- Au3AgSn3 [R-3]: rev-vdW-DF2 (remark: doubtful: it includes the strain energy of another functional's geometry) formation energy -0.02 eV per atom
- Rb2PdSSe [Cmc21, No. 36]: PBEsol formation energy -0.89 eV per atom
- Pd6SnSb2 [P-62m, No. 189]: r2SCAN formation energy -0.46 eV per atom
- D022 MoNi3 [I4/mmm, No. 139]: PBEsol formation energy -0.10 eV per atom
- La2Ni2Ga [C2/c, No. 15]: HSE06 (remark: doubtful: it includes the strain energy of another functional's geometry) formation energy -0.49 eV per atom
- Ba2Sr6Au [Fm-3m, No. 225]: PET-OMat-S (machine-learned potential) formation energy -0.19 eV per atom
- GaAlB2P4 [Cm]: r2SCAN+D3(BJ)-ATM formation energy -0.37 eV per atom
- Y3AuZn2Al3 [P-62m, No. 189]: r2SCAN formation energy -0.66 eV per atom
- La2Pd4ZnHg3 [C222]: r2SCAN+SOC (remark: doubtful: it includes the strain energy of another functional's geometry) formation energy -0.60 eV per atom
- La3Pt2In3 [P-62m, No. 189]: PET-OMat-S (machine-learned potential) formation energy -0.86 eV per atom
- Cu4As [I4/m]: PBEsol formation energy 0.04 eV per atom
- SnGeSeTe [Cc, No. 9]: MACE-MPA-0 (machine-learned potential) formation energy -0.25 eV per atom
- TaSn2PtSe8 [Pm]: HSE06+D3(BJ) (remark: doubtful: it includes the strain energy of another functional's geometry) formation energy -0.49 eV per atom
- Zn3CoF8 [C2/m]: r2SCAN formation energy -2.52 eV per atom
- Li2Cu6ZrTiTe8 [F-43m, No. 216]: PBEsol formation energy -0.44 eV per atom
- BaAgBiS3 [P21/m, No. 11]: PBEsol formation energy -0.94 eV per atom
- Ta4NiP [P4/mcc, No. 124]: optB86b-vdW (remark: doubtful: it includes the strain energy of another functional's geometry) formation energy -0.46 eV per atom
- MgCd3Se3Te [P3m1]: HSE06 formation energy -0.86 eV per atom
- Zr4IrGa [I422, No. 97]: HSE06 (remark: doubtful: it includes the strain energy of another functional's geometry) formation energy -0.59 eV per atom
- LiC2HO2 [P-1, No. 2]: r2SCAN+rVV10 (remark: doubtful: it includes the strain energy of another functional's geometry) formation energy -1.16 eV per atom
- Ca2Pd2In3 [C2/m, No. 12]: PBEsol formation energy -0.65 eV per atom
- PdP2S6 [C2, No. 5]: rev-vdW-DF2 (remark: doubtful: it includes the strain energy of another functional's geometry) formation energy -0.27 eV per atom
- Zr4Au4AlGa3 [P-43m, No. 215]: r2SCAN formation energy -0.66 eV per atom
- Fr2Sb3 [Fmmm, No. 69]: LAK (remark: doubtful: it includes the strain energy of another functional's geometry) formation energy -0.42 eV per atom
- PtPdSe2S2 [C2/m, No. 12]: rev-vdW-DF2 formation energy -0.33 eV per atom
- PdAuAgIn [I-4m2, No. 119]: HSE06 formation energy -0.35 eV per atom
- ZrNbSn2Te4Se4 [Pm, No. 6]: rev-vdW-DF2 formation energy -0.51 eV per atom
- Cd4Au4In3Sn [P-43m, No. 215]: PET-OMat-S (machine-learned potential) formation energy -0.22 eV per atom
- O3-NaTiS2: LDA (remark: doubtful: it includes the strain energy of another functional's geometry) formation energy -1.51 eV per atom
- Ti2VSe6 [C2/m, No. 12]: vdW-DF2 formation energy -0.94 eV per atom
- CaLaCo4P4 [P4/mmm, No. 123]: rMS-RPBEl (remark: doubtful: it includes the strain energy of another functional's geometry) formation energy -0.87 eV per atom
- BiScTe3 [R3m, No. 160], 2D form, 1-layer: LDA+SOC (remark: doubtful: it includes the strain energy of another functional's geometry) formation energy -0.26 eV per atom